First-principles data

Task: estimate the HSE result for the Bi(Ge) defect in ordered Ge0.25Si0.75 (P-4m2, tetragonal) (an ordered alloy) (remark: a further charge may be stable; this method missed its lab check).
Answer: upper limit of the stable charge-state range 1 e and lowest stable net charge 0.00 e

Task: estimate the GGA-PBEsol result for diffusion of the O(C)-Va(C) complex in 4H-silicon carbide (path: the lowest for long-range travel within one plane, charge 0) (remark: not checked against measurements).
Answer: migration barrier Em 2.84 eV

Q: What does ωB97X-D3(BJ) give for the transition state of the gas-phase silylation Ir(MeCp)(cod) + SiH4 → Ir(SiH3)(cod) + MeCpH (singlet path, step 1 of 2; MeCpH: 1-methylcyclopentadiene, cod: 1,5-cyclooctadiene)?
A: The magnitude of the imaginary vibrational frequency is 171 cm⁻¹ and the total Hirshfeld charge of the reactant 1 fragment is 0.03 e.

Q: What does rev-vdW-DF2 give for the reaction SiH2F2* → SiH2F* + F* on Si-terminated C54-TiSi2(111)?
A: The dTS(F-Si), breaking bond is 2.17 Å, the magnitude of the imaginary vibrational wavenumber at the saddle point, slab kept rigid is 167 cm⁻¹, the net Bader charge of the adsorbate at the transition state is -0.94 e and the ΔZPE‡ (forward) is 0.01 eV.

Q: What does PBEsol on rescaled r2SCAN geometries give for an isolated 1.15 nm thick (111) slab of aluminum (Fm-3m, cubic) (5 atomic layers, with 7.3 H atoms/nm² adsorbed in an ordered layer on the top face, 300 K, current along [10-1]) (remark: not checked against measurements)?
A: The Sharvin conductance per unit width is 15.6 G₀/nm, the area-specific ballistic conductance G_bal/A is 1.04 ×10¹⁵ S/m², the area-normalized ballistic conductance relative to bulk is 0.717, the conductivity relative to bulk at the same constant relaxation time is 0.481 and the ballistic conductance ratio G/G_clean (same crystallographic direction) is 0.761.

Task: estimate the HSE06 on r2SCAN geometries result for the (0001) lamella of four cubic-stacked layers in aluminum nitride (P6_3mc, hexagonal) (both faces together) (remark: not checked against measurements).
Answer: planar fault energy 464 mJ/m²

Task: estimate the rev-vdW-DF2 result for the reaction MoO2F2(g) + 3 SiH4(g) → Mo(s) + SiF2(g) + 2 SiH3OH(g) + 2 H2(g) (remark: this method missed its lab check, putting depositions too far uphill).
Answer: electronic energy of reaction -1.94 eV, reaction free energy at 200 °C with each gas at 1 bar -2.54 eV, reaction free energy at 300 °C with each gas at 1 bar -2.69 eV and reaction free energy at 400 °C with each gas at 1 bar -2.85 eV

Task: estimate the PBEsol on r2SCAN+rVV10 geometries result for a free-standing ZrO2 slab (parent phase: monoclinic P21/c, orientation: (-111), cation layers: 5) (with 3 HCl taken up on each face per 44 Å² cell) (remark: not checked against measurements; sensitive to the arrangement of H).
Answer: absolute electrostatic potential energy difference between the vacuum regions on either side of the slab 0.00 eV

Task: estimate the ωB97M(2)//PBE0-D3(BJ) result for the gas-phase reaction Ni(CH2CHCH2)Cp → NiHCp + CH2CCH2 (remark: not checked against measurements; far from the other functionals).
Answer: reaction enthalpy ΔrH at T = 298 K 388.1 kJ mol⁻¹

Task: estimate the PBEsol on HSE06 geometries result for the model's 3 O atoms bonded to one Al, one Ga and one Zn in the amorphous InGaZnO4 in a stack of a-Al2O3 on a-InGaZnO4 (remark: atoms' shifts narrowly missed their lab check; one small model of the interface).
Answer: mean O 1s chemical shift (initial state) from the average binding energy in the bulk-like region of the amorphous InGaZnO4 -0.39 eV, lowest initial-state shift ΔEB of the O 1s level relative to its mean in the interior of the amorphous InGaZnO4 -0.70 eV and highest initial-state O 1s binding energy shift with respect to the average inside the a-InGaZnO4 -0.16 eV

Task: estimate the transition-state theory on r2SCAN-D4//PBE0-D3(BJ) result for the gas-phase reaction AlH2(NH2) → AlH + NH3 (remark: not checked against measurements; the program warned about an electronic state).
Answer: lg(k∞/s⁻¹) at T = 200 °C -17.5, lg(k∞/s⁻¹) at T = 300 °C -12.1 and lg(k∞/s⁻¹) at T = 400 °C -8.2

Q: What does r²SCAN give for DB_N (Si–N–Si site) in the vicinity of the SiO2-on-Si3N4 interface (3.7 Å into the amorphous Si3N4 from interface 2) (remark: one site in one model; shallow levels aren't counted)?
A: The stable charge state at the a-Si3N4 VBM is 0.00 e and the stable defect charge for the Fermi level at the bottom of the conduction band of amorphous Si3N4 is -1 e.

Q: What does PBEsol in Quantum ESPRESSO on r2SCAN+rVV10 geometries give for the Ru(0001)/w-GaN(0001)/Ru(0001) junction in short circuit (8 cation planes thick, hcp Ru strained to fit the film, abrupt single-domain model) (remark: not checked against measurements)?
A: The through-thickness electric field in the film (positive along P, negative against it) is 2.9 MV/cm.

Task: estimate the r2SCAN+rVV10//rev-vdW-DF2 result for Ni(tmeda)Cl2 adsorbed on Al/Ni-terminated NiAl(110) (tmeda: tetramethylethylenediamine) (remark: the same calculation in rev-vdW-DF2 missed its lab check on binding energies; may be bound too weakly, as this method favours another spin).
Answer: harmonic Gibbs free energy of adsorption at 10 Pa and 200 °C -0.17 eV, harmonic Gibbs free energy of adsorption at 10 Pa and 300 °C 0.09 eV and harmonic Gibbs free energy of adsorption at 10 Pa and 400 °C 0.34 eV

Q: What does r2SCAN+rVV10 give for a 5-atom tungsten nucleus on the clean monoclinic HfO2(-111) surface (lowest flat-lying form)?
A: The minimum W-W interatomic distance in the cluster is 2.30 Å, the shortest distance to a surface O atom is 2.02 Å, the net Bader charge of the cluster is 0.89 e, the μ_spin(cluster), Hirshfeld is 0.2 μ_B and the E_adh, frozen free-cluster reference (positive = bound) is 9.70 eV.

Q: What does r2SCAN+rVV10 give for a parallel bilayer of InSe in AbbA BccB stacking (at +2% biaxial strain, sites lettered from the bottom, anions in capitals) (remark: not checked against measurements)?
A: The VBM relative to the vacuum level above (at 0.15 of the way from Γ to K) is -5.831 eV, the proportion of the valence-band-edge state localised in layer 1 from the bottom is 51 %, the proportion of the valence-band-edge state localised in layer 2 from the bottom is 49 %, the conduction band minimum at Γ relative to the top vacuum level is -4.662 eV, the fraction of the CBM state localized on layer 1 from the bottom is 47 % and the fraction of the CBM state localized on layer 2 from the bottom is 53 %.

Q: What does HISS give for a single H2 molecule in an interstitial position in amorphous 1:1 In-Ga oxide (mean over sites beside voids) (remark: a learned potential made the glass; not checked against measurements)?
A: The lowest activation energy Ea for single-step conversion of H2 to an M–H/OH pair at net charge 0 is 0.57 eV and the lowest activation barrier ΔE‡ for single-step H2 migration (charge 0) is 0.96 eV.

Task: estimate the harmonic transition-state theory on RPBE//rev-vdW-DF2 result for the reaction Al(CH3)2Cl2* + RuCl3* → Ru(CH3)Cl3* + Al(CH3)Cl2* on the Al-terminated RuAl(100) surface (remark: a bond is so stretched that an adsorbate may be little more than its pieces; the barrier may be far too high, as the path may not begin at the reactant's lowest pose; only an estimate, as no saddle converged).
Answer: base-10 logarithm of the per-site forward rate constant in s⁻¹ at 200 °C and unit coverages 0.4, base-10 logarithm of the per-site forward rate constant in s⁻¹ at 300 °C and unit coverages 2.5 and base-10 logarithm of the per-site forward rate constant in s⁻¹ at 400 °C and unit coverages 3.9

Task: estimate the rev-vdW-DF2 result for substitutional As at a site 5.4 Å below the Cu(100) surface.
Answer: vertical offset of As above the highest atoms of the clean substrate -5.32 Å, off-center displacement of As 0.03 Å, shortest As–Cu distance 2.58 Å, Bader charge on As -0.24 e and largest atomic displacement in the host lattice 0.09 Å

Task: estimate the HSE06 on r2SCAN+rVV10 geometries result for a (110) superlattice of rock-salt MgO and BeO (7 and 1 cation planes in turn, stress-free) (remark: not checked against measurements).
Answer: energy with respect to 0.875 rock-salt MgO + 0.125 wurtzite BeO 126.9 meV per formula unit

Q: What does r2SCAN+rVV10 give for a single Ir adatom at an Si-substituted B-type step of Ir(111), with every second edge atom replaced by Si (remark: this method missed its lab check on barriers; the adatom is metastable, as it's lower once it enters or rearranges the surface; the added element's arrangement is assumed)?
A: The upper-terrace surface diffusion activation energy, hop mechanism is 0.363 eV, the diffusion barrier for hopping along the lower step edge is 1.407 eV, the EES (hopping), descent saddle relative to terrace saddle is -0.578 eV and the Ehrlich-Schwoebel (ES) barrier, exchange mechanism, as descent saddle minus terrace saddle is -0.850 eV.

Q: What does r2SCAN-D4//PBE0-D3(BJ) give for the gas-phase reaction GeMeCl3 → GeCl3 + Me?
A: The bond dissociation enthalpy (BDE) at 298 K is 300.6 kJ mol⁻¹.

Task: estimate the r²SCAN result for an O atom (bonded to 1 In and 2 Ga; to 2 In and 2 Ga without the defect; 3.23 Å from the defect) at an O vacancy holding two H (charge +2; as one H on metal and a hydroxyl; the missing O was bonded to 3 Ga; nearest metals Ga at 1.6 Å, Ga at 2.1 Å, Ga at 2.7 Å, Ga at 2.9 Å and In at 3.4 Å) in amorphous phase of InGaZnO4 (3 K/ps quench) (remark: such values missed their lab check; a learned potential made the glass; includes a lasting rearrangement of the glass).
Answer: C_Q (e²qQ/h) of ¹⁷O 3.39 MHz and EFG asymmetry parameter η 0.38

Task: estimate the rev-vdW-DF2 result for Si-terminated NiSi2(111) slab with adsorbed cyclo[CH2CH2CH2CHCH] (remark: this method missed its lab check on binding energies).
Answer: harmonic Gibbs free energy of adsorption at 10 Pa and 200 °C 0.19 eV, harmonic Gibbs free energy of adsorption at 10 Pa and 300 °C 0.47 eV and harmonic Gibbs free energy of adsorption at 10 Pa and 400 °C 0.76 eV

Q: What does r2SCAN-D4//ωB97X-D3(BJ) give for gaseous SbH2(NMe2) (name: (dimethylamido)dihydridoantimony) (remark: not checked against measurements; the ion is at best metastable)?
A: The adiabatic electron affinity is 0.00 eV and the VDE (anion) is 1.04 eV.

Task: estimate the rev-vdW-DF2 result for the F_Si defect in the topmost plane of the Si-terminated (111) surface of CoSi2 (remark: this method missed its lab check on pure metals; the thin clean slab is slightly more stable with its upper planes slid).
Answer: incorporation energy of F in place of Si (F supplied by gaseous HF minus ½ H2, displaced atom going to crystalline Si) 1.30 eV and solute segregation energy (zero at the corresponding site 6.1 Å deep, negative where this site is more stable) -1.45 eV

Task: estimate the transition-state theory on rev-vdW-DF2//r2SCAN+rVV10 result for H2 adsorbed on O-bound (ethylcyclopentadienyl)ruthenium fragment from the reaction of (EtCp)2Ru with surface O-H (byproduct EtCpH) on amorphous Al2O3 having 7.2 OH per nm² (1.11 nm² cell, gas at 10 Pa) (remark: not checked against measurements; one patch of a glass that a learned potential made; the adsorbed molecule has a nearly broken bond; the slab has a lower form).
Answer: log10 θeq of the intact molecule at 250 °C, neglecting reactions -10.0

Task: estimate the rev-vdW-DF2 result for the bond-breaking step that turns adsorbed AlFI2 into adsorbed AlI2 plus fluorine adatom on Al/Co-terminated CoAl(110) (remark: this method missed its lab check; an adsorbate has partly split; the barrier may be too low, as DFT didn't follow the whole path).
Answer: forward activation barrier from the adsorbed reactant 1.81 eV

Task: estimate the ωB97M-V without VV10//ωB97X-D3(BJ) result for gaseous Se(NCO)2 (name: bis(isocyanato)selenium) (remark: not checked against measurements).
Answer: mean static electronic polarizability ⟨α⟩ 10.4 Å3

Task: estimate the PBEsol on r2SCAN geometries result for Si interstitial in a-TaN (relaxed from the largest voids, mean over sites) (remark: the same calculation in r2SCAN missed its lab check; a learned potential made the glass; the glass settled further at some sites; a lower path may be missing; single hops understate the barrier to diffusion).
Answer: lowest single-hop migration barrier 1.66 eV and formation energy of the saddle-point configuration of the lowest-barrier hop, with μ_Si = E(bulk Si) 1.86 eV

Task: estimate the PBEsol on HSE06 geometries result for Va(O)-Va(O) in ordered Hf0.5Zr0.5O2 (Pc, monoclinic) (polar orthorhombic phase, Hf and Zr in alternate (001) planes, charge -1, spin 1/2, on the O site with 2 Hf and 2 Zr at a mean 2.19 Å and the O site with 2 Hf and 2 Zr at a mean 2.19 Å, about C1 symmetry) (remark: this charge is never the stable one).
Answer: spin population summed over all Hf atoms 0.23 electrons, spin population summed over all O atoms 0.28 electrons and spin population summed over all Zr atoms 0.49 electrons

Task: estimate the transition-state theory on rev-vdW-DF2//r2SCAN+rVV10 result for the reaction [C2H5O]* + Hf(NMe2)4 → NMe2* + [C2H5O]Hf(NMe2)3 (Hf(NMe2)4 = tetrakis(dimethylamido)hafnium) at a full inhibitor layer of ethanol (bound by EtOH + OH* → C2H5O* + H2O; 5.6 per nm²) on model native oxide of Cu: Cu2O(100), bridging OH coverage 5.6 per nm² (1.43 nm² cell, gas at 10 Pa) (remark: not checked against measurements; a higher saddle may lie on the way; from a constrained structure, not a true saddle; in the adsorbed product the ligand only bridges to the surface; with estimated vibrations).
Answer: log10 of the site-normalized net reaction rate in s⁻¹ at 150 °C, with competing channels neglected -27.8, log10 of the site-normalized net reaction rate in s⁻¹ at 250 °C, with competing channels neglected -23.5 and log10 of the site-normalized net reaction rate in s⁻¹ at 350 °C, with competing channels neglected -20.6